DFT results

According to r²SCAN, Ti3Ru4Al (space group I4/mmm) has a quadrupole coupling size (Al) of 0.618 MHz and a highest NQR line (Al) of 0.185 MHz.

At the r²SCAN level, BaNi5As2 (space group Immm) shows a quadrupole coupling size (As) of 50.5 MHz and a highest NQR line (As) of 26.8 MHz.

At the r²SCAN level, MgRuGa (space group I4mm) shows a quadrupole coupling size (Ru) of 40.3 MHz, a highest NQR line (Ru) of 12.1 MHz, a field gradient Vzz (Ga) of 4.50 ×10²¹ V/m², a field gradient's asymmetry (Ga) of 0.00, a quadrupole coupling size (Ga) of 18.6 MHz and a highest NQR line (Ga) of 9.30 MHz.

At the r²SCAN level, Ti6PdAu (space group Pm-3) shows a quadrupole coupling size (Pd) of 2.24 MHz and a highest NQR line (Pd) of 0.672 MHz.

According to r²SCAN, Y2RhIn (space group P4/mmm) has a quadrupole coupling size (In) of 151 MHz and a highest NQR line (In) of 25.2 MHz.

At the r2SCAN+rVV10 level, TiSbS3 (space group Pnma) shows a quadrupole coupling size (Sb) of 294 MHz and a highest NQR line (Sb) of 87.2 MHz.

At the r²SCAN level, Cu2ZnGaS4 (space group I-42m) shows a quadrupole coupling size (Zn) of 1.81 MHz, a highest NQR line (Zn) of 0.544 MHz, a field gradient Vzz (Ga) of -0.32 ×10²¹ V/m², a field gradient's asymmetry (Ga) of 0.00, a quadrupole coupling size (Ga) of 1.31 MHz and a highest NQR line (Ga) of 0.654 MHz.

At the r²SCAN level, Li2MgW2O8 (space group P-1) shows a quadrupole coupling size (Mg) of 4.32 MHz, a highest NQR line (Mg) of 1.17 MHz, a field gradient Vzz (W) of 25.3 ×10²¹ V/m² and a field gradient's asymmetry (W) of 0.49.

At the r²SCAN level, SrLaMg6 (space group Amm2) shows a quadrupole coupling size (La) of 23.0 MHz and a highest NQR line (La) of 4.91 MHz.

At the r²SCAN level, TiPd6Cu2 (space group C2/m) shows a quadrupole coupling size (Cu) of 11.1 MHz and a highest NQR line (Cu) of 5.61 MHz.

According to r²SCAN, LaPd4Si2 (space group P42/mnm) has a quadrupole coupling size (Pd) of 65.1 MHz, a highest NQR line (Pd) of 17.4 MHz, a field gradient Vzz (Si) of -0.28 ×10²¹ V/m² and a field gradient's asymmetry (Si) of 0.70.

According to r2SCAN+U, AcMnAsO6 (space group P312) has a quadrupole coupling size (O) of 5.09 MHz and a highest NQR line (O) of 1.35 MHz.

According to r²SCAN, SrMg8Pd4 (space group I4/mmm) has a quadrupole coupling size (Pd) of 158 MHz and a highest NQR line (Pd) of 47.3 MHz.

According to r2SCAN+rVV10, Sr2CaSnH2 (space group Cmcm) has a quadrupole coupling size (Ca) of 1.78 MHz, a highest NQR line (Ca) of 0.353 MHz, a field gradient Vzz (Sn) of -6.15 ×10²¹ V/m², a field gradient's asymmetry (Sn) of 0.60, a field gradient Vzz (H) of -0.056 ×10²¹ V/m² and a field gradient's asymmetry (H) of 0.39.

At the r²SCAN level, KPO2NH (space group R-3) shows a quadrupole coupling size (H) of 0.209 MHz and a highest NQR line (H) of 0.165 MHz.

According to r²SCAN, NaGaGe2O6 (space group C2/c) has a quadrupole coupling size (Ga) of 6.66 MHz, a highest NQR line (Ga) of 3.35 MHz, a field gradient Vzz (Ge) of -6.50 ×10²¹ V/m², a field gradient's asymmetry (Ge) of 0.35, a quadrupole coupling size (Ge) of 30.8 MHz and a highest NQR line (Ge) of 5.08 MHz.